Computed values

LAK on r2SCAN geometries predicts that an In atom (neighbours O at 2.01, 2.02, 2.11 and 2.16 Å; nearest metal Ga at 3.34 Å; 4.11 Å from the defect) at an O vacancy (charge +1; the missing O was bonded to 1 In and 2 Ga; nearest metals Ga at 1.7 Å, In at 2.1 Å, Ga at 2.3 Å, Ga at 3.2 Å and Ga at 3.7 Å) in amorphous InGaZnO_x (In/Ga/Zn molar ratio 2/3/1) (remark: a learned potential made the glass; this form is never the stable one in HSE06) has an integrated s spin density within the atom's PAW sphere of 0.002 electrons, a p-projected spin density integrated over the atomic PAW sphere of 0.001 electrons and a l = 2 spin population in the atom's PAW augmentation sphere of 0.000 electrons.
ωB97M-V//r2SCAN+rVV10 gives SiH(NMe2)3 adsorbed on Si(110), with one H on each top Si atom (coverage 0.80 per nm², intact) (remark: not checked against measurements) an E_ads (negative for stable adsorption) of -0.64 eV.
DFT (r2SCAN) gives Cu hopping between interstitial positions in Nb₂N in P3̄1m, #162 (remark: not checked against measurements) a migration barrier within the (001) plane of 1.44 eV, an upper-bound activation energy for migration in three dimensions of 2.75 eV and a solution energy at the highest saddle point, relative to bulk Cu of 5.49 eV.
rev-vdW-DF2 predicts that splitting of chemisorbed SiCl₄ into adsorbed SiCl₃ and a chlorine adatom on Si-terminated WSi₂(112) with the tetragonal structure (remark: not checked against measurements) has a reaction energy with each species adsorbed separately of -1.52 eV.
transition-state theory with Eckart tunneling on ωB97M-V//ωB97X-D3(BJ) predicts that the gas-phase reaction WCl5 + B(OH)(OSiH3)2 → W(OB(OSiH3)2)Cl4 + HCl (second reactant: a molecular model of boron's hydroxyl; surface modeled: silica) (remark: not checked against measurements; strong spin-orbit coupling is left out) has a decadic logarithm of the fraction of reactive collisions in the infinite-pressure limit at 100 °C of -7.6, a decadic logarithm of the fraction of reactive collisions in the infinite-pressure limit at 200 °C of -7.3, a decadic logarithm of the fraction of reactive collisions in the infinite-pressure limit at 300 °C of -7.1 and a decadic logarithm of the fraction of reactive collisions in the infinite-pressure limit at 400 °C of -7.0.
DFT (r2SCAN) predicts that an O atom (bonded to 1 In, 1 Ga and 1 Zn; 3.19 Å from the defect) at an O vacancy holding one H (charge -1; as H on metal; the missing O was bonded to 1 Ga and 2 Zn; nearest metals Zn at 1.3 Å, Zn at 1.6 Å, Ga at 1.7 Å, In at 3.1 Å and Zn at 3.5 Å) in reduced-density amorphous InGaZnO₄ (ρ = 5.24 g cm⁻³) (remark: such values missed their lab check; a learned potential made the glass; metals trap two of the electrons, and in HSE06 such forms are almost never as stable as charge +1) has an oxygen-17 quadrupolar coupling C_Q of 4.88 MHz and a quadrupolar asymmetry of 0.30.
HSE06 (partly with r2SCAN force constants) + T-matrix and Boltzmann transport gives C-site Al in 4H-SiC (4H polytype, hexagonal (h) C site, charge +1, 2 unpaired electrons, no free-carrier scattering, 1e20 defects/cm³) (remark: the same calculation in r2SCAN missed its lab check on dopants that give free carriers; leaves out scattering by the defect's spin or reorientation; from a small supercell, whose images affect the defect strongly) a ⟨τph-def⁻¹⟩ at 2 THz (mass difference only) of 0.021 ns⁻¹, a ⟨τph-def⁻¹⟩ at 3 THz (mass difference only) of 0.11 ns⁻¹, a ⟨τph-def⁻¹⟩ at 4 THz (mass difference only) of 0.38 ns⁻¹, a ⟨τph-def⁻¹⟩ at 6 THz (mass difference only) of 2.5 ns⁻¹, a ⟨τph-def⁻¹⟩ at 8 THz (mass difference only) of 16 ns⁻¹ and a ⟨τph-def⁻¹⟩ at 12 THz (mass difference only) of 11 ns⁻¹.
ωB97X-D3(BJ) predicts that the transition state (TS) of Si(CH₃)₃(OCH₃)(g) + cyclo[OSiH₂OSiH₂OSiH₂](g) → Si(CH₃)₃(OSiH₂OSiH₂OSiH₂OCH₃)(g) (singlet path; second reactant: a molecular model of a siloxane ring of three Si; surface modeled: silica) has a Si-O distance (longer forming bond) of 1.86 Å and a Si-O Mayer bond order (longer forming bond) of 0.63.
r2SCAN+rVV10 gives hydroxylated α-Al₂O₃(0001) with 15.3 bridging OH/nm², after substitution of 10.2 OH/nm² by Cl (1.37 nm² cell) (remark: a rebuilt layer, which a real surface needn't reach) a highest occupied state of the slab relative to the vacuum level of -8.06 eV and a vacuum-aligned CBM energy of the slab of -3.23 eV.
RPBE//r2SCAN+rVV10 gives the etch step SF6(g) → 3 F (each on 1 W) + SF3 (near the surface, with no covalent bond to it), where the SF3 is held as a cation (SF6 breaking its S-F bond) on bare WC(0001), ending in W (0.88 nm² cell) (remark: not checked against measurements) an E_ads before reaction (negative = bound) of 0.17 eV and a reaction energy referenced to the separated reactants of -3.20 eV.
r2SCAN+rVV10 gives tetraisopropoxohafnium adsorbed on a full inhibitor layer of bis(dimethylamino)dimethylsilane (bound by SiMe2(NMe2)2 → SiC4H12N* + C2H6N*; 1.3 per nm²), less one molecule per cell, on W (110), bare (1.48 nm² cell) a shortest hafnium–tungsten distance, from the molecule to the surface of 3.16 angstrom, a shortest oxygen–tungsten distance, from the molecule to the surface of 2.13 angstrom, a height of the precursor's Hf relative to the undisturbed layer's topmost non-H atom of -0.7 angstrom and a net Bader charge of the adsorbed molecule of -0.28 e.
r2SCAN+rVV10//rev-vdW-DF2 gives CoSi (110) in P2₁3, #198 (outer planes as cut: CoSi/Co/Co/CoSi at depths of 0.0/0.7/0.9/1.6 Å) (remark: not checked against measurements) a workfunction of 4.57 eV. As measured, CoSi (P213) has a work function of 4.87 eV (polycrystal).
DFT (r2SCAN) gives nitrogen substituting for oxygen in amorphous indium gallium zinc oxide (In:Ga:Zn = 1:3:2) (at an O site originally bonded to Ga at 1.86 Å, Ga at 1.89 Å, In at 2.19 Å) (remark: a learned potential made the glass; not checked against measurements, and a related check on crystals missed; one site in one model) an O vacancy filling energy relative to ½N₂ (q = 0 empty, q = -1 filled, EF at the CBM, negative if exothermic) of -0.62 eV and an O vacancy filling energy relative to ½N₂ (q = +2 empty, q = -1 filled, EF at the CBM, negative if exothermic) of -0.93 eV.
DD-PBE0 predicts that a defect of charge +2 consisting of holes self-trapped as a peroxide in an amorphous oxide of indium, gallium and zinc in the atomic ratio 2:1:1 (on atoms within a few Å of an O site at the top of the valence band, originally bonded to Zn at 1.90 Å, Ga at 1.97 Å, In at 2.05 Å, Fermi level at the conduction band minimum, against the perfect film) (remark: a learned potential made the glass; not checked against measurements, and a related check on crystals missed; one site in one model) has an E_form, charge state +2 of 3.75 eV.
PBEsol on HSE06 geometries predicts that a defect pair of Ga-site Fe and a Ga vacancy defect in α-GaN (charge -3, spin 5/2, about C1 symmetry, nucleus: N with 1 Fe at 1.83 Å and 2 Ga at 1.85 to 1.86 Å, 1.83 Å from the atom with the most spin) has an isotropic ¹⁴N hfcc of 5.83 MHz, a ¹⁴N anisotropic hyperfine constant b (A∥ = a + 2b) of 1.39 MHz, a CQ(¹⁴N) of 1.15 MHz and an integrated spin magnetization in the atom's Voronoi volume of 0.399 electrons.
DD-PBE0 on r2SCAN geometries gives interstitially incorporated Co in amorphous Al₂O₃ (charge +1, Fermi level at mid-gap, mean over cells' lowest sites) (remark: not checked against measurements; a learned potential made the glass) an insertion energy relative to an isolated Co atom of -2.66 eV.
DFT (r2SCAN) predicts that O-site Te in monoclinic HfO₂ in P2₁/c, #14 (on the O site with 3 Hf neighbours at a mean 2.08 Å, net spin 0 μB at charge 0 and 1 μB at charge -1) (remark: the host also self-traps holes; such energies were too low in their lab check) has a vertical optical emission energy, defect to valence band, charge -1 before capture of 3.74 eV.
hybrid DFT (HSE06) gives lithium- and titanium-codoped wurtzite GaN, with 2.08% and 4.17% of cation sites occupied, respectively (stress-free, one quasi-random Ga45Ti2LiN48 cell) (remark: not checked against measurements) a c-axis longitudinal acoustic velocity with piezoelectric stiffening of 8.00 km s⁻¹.
r2SCAN+rVV10 gives wz-Al₀.₇₅Sc₀.₂₅N with a cation-site Ga concentration of 33.3% (stress-free, one quasi-random Al20Ga16Sc12N48 cell, lowest unconstrained path found for polarization reversal in 48 formula units) a volume per cation site at the transition state of 23.41 Å³, a c/a ratio in the transition-state geometry of 1.556 and a computed E_gap (at the transition state) of 3.05 eV.
transition-state theory on optB88-vdW//r2SCAN+rVV10 gives bis(2,4-dimethylpentadienyl)ruthenium adsorbed on Mo (110), bare (1.12 nm² cell, gas at 10 Pa) (remark: not checked against measurements; the adsorbed molecule has a nearly broken bond) a lg θeq for molecular adsorption at 250 °C, with no reactions considered of 0.0.
PBE0-D3(BJ)//ωB97X-D3(BJ) predicts that the gas-phase oxidative addition Ir(C2H4)Cp + SiH2Cl2 → Ir(SiH2Cl)(C2H4)CpCl (remark: the same calculation in ωB97M-V missed its lab check on transition metals' reaction enthalpies) has a heat of reaction ΔH at 298 K of -180.2 kJ/mol.
r2SCAN-D4/SMD//B3LYP-D4 with no outer waters and a literature proton hydration energy predicts that the aqueous half-reaction [FeF(H2O)5]²⁺ + e⁻ ⇌ [FeF(H2O)5]⁺ (remark: the same calculation in ωB97M-V/SMD missed its lab check; the method's mean absolute error on like measurements is 0.26 V) has a standard reduction potential E° versus the standard hydrogen electrode of 0.61 V.
scalar-relativistic r2SCAN predicts that the isolated neutral K–Fe diatomic system (lowest electronic state found, relative to the separate atoms) (remark: not checked against measurements) has an E_int at R = 0.5 Å of 951.0 eV, an E_int at R = 0.6 Å of 529.0 eV, an E_int at R = 0.7 Å of 287.9 eV, an E_int at R = 0.8 Å of 166.0 eV, an E_int at R = 0.9 Å of 102.4 eV and an E_int at R = 1 Å of 65.92 eV.
CCSD(T)//ωB97X-D3(BJ) gives the electron-induced fragmentation of gas-phase YI into I⁺, a neutral yttrium atom and 2 outgoing electrons (remark: not checked against measurements; includes a large, rough spin-orbit shift; an atom's spin-orbit lowering may be too small) a thermochemical threshold at 0 K of 13.93 eV.
ωB97M-V//PBE0-D3(BJ) predicts that gaseous Fe(iPr-fmd)3 (iPr-fmd: N,N'-diisopropylformamidinato) (remark: a ground state's spin is unsure) has a ground-spin-state multiplicity of 6.
DFT (PBEsol) gives cubic zincblende Al₀.₈₃Sc₀.₁₇N having O on 6.25% of its anion sites and compensating vacancies on 2.08% of its cation sites (stress-free, one quasi-random Al39Sc8N45O3 cell) (remark: not checked against measurements) an a of 4.453 angstrom.
optB88-vdW//rev-vdW-DF2 gives the reaction Ni(EtCp)* → Ni(cyclo[C(CHCH3)CHCHCHCH])* + H* on Al/Ni-terminated NiAl(110) (remark: this method puts whole depositions too far uphill) a reaction energy with each species adsorbed separately of 0.64 eV.
r2SCAN+rVV10 predicts that the reaction Si-C + HF → Si-F + H-C of one molecule with one Si-C bond in H-free amorphous silicon oxycarbide with 9 at.% C (Si₄₂C₁₀O₆₄ model) (at one 1.89 Å bond picked as typical, with the attacked Si bonded to 3 O and 1 C, and the leaving C to 4 Si at angles of 107°, 114° and 117° to the bond) (remark: this method missed its lab check on reaction energies; the glass is a bond-switching model) has a ΔG_rxn (25 °C, each gas at 1 bar) of 0.82 eV, a ΔG_rxn (400 °C, each gas at 1 bar) of 1.43 eV and a ΔG_rxn (900 °C, each gas at 1 bar) of 2.22 eV.
harmonic transition-state theory on optB88-vdW//rev-vdW-DF2 predicts that the reaction Ru(acac)2* + H* → Ru(acac)* + Hacac* on Al-terminated RuAl(100) (Hacac: acetylacetone (enol), acac: acetylacetonate) (remark: the same calculation in rev-vdW-DF2 missed its lab check on barriers; only an estimate, as no saddle converged) has a log10 of the forward rate coefficient in s⁻¹ per surface site at 200 °C, for unit coverages of the reactants of -14.5, a log10 of the forward rate coefficient in s⁻¹ per surface site at 300 °C, for unit coverages of the reactants of -9.7, a log10 of the forward rate coefficient in s⁻¹ per surface site at 400 °C, for unit coverages of the reactants of -6.4 and a log10 of the backward rate constant in site⁻¹ s⁻¹ at 300 °C and unit coverages of -3.4.
DFT (PBEsol) gives polar orthorhombic (Pca21) HfO₂ with Ta on 12.5% of the cation sites and N on 6.25% of the anion sites (stress-free, one quasi-random Hf28Ta4O60N4 cell, uniform polarization reversal with oxygen crossing the cation planes, through Pbcm) (remark: not checked against measurements) a polarization reversal barrier of 151.5 meV per formula unit, a ΔE(reversed − initial), same dopant site occupancy of 3.6 meV per formula unit and a spontaneous polarization Ps (half the switched charge along c) of 67.3 μC/cm².
PBEsol + a Boltzmann size-effect model predicts that Cu3Au-type PtCu₃ (averaged over orientations, single crystal with fully diffuse surfaces) (remark: not checked against measurements; its bulk resistivity comes from a calculation that missed its lab check) has a resistivity of a 5 nm wide square wire at 295 K of 21.1 uOhm cm, a resistivity of a 10 nm wide square wire at 295 K of 12.3 uOhm cm, a resistivity of a 20 nm wide square wire at 295 K of 7.80 uOhm cm and a resistivity of a 50 nm wide square wire at 295 K of 5.04 uOhm cm.
ωB97M-V//ωB97X-D3(BJ) predicts that the gas-phase dissociation Mo(EtCp)H2 → Mo(EtCp)H + H (remark: not checked against measurements; a ground state's spin is unsure) has a bond cleavage energy at 0 K of 2.85 eV.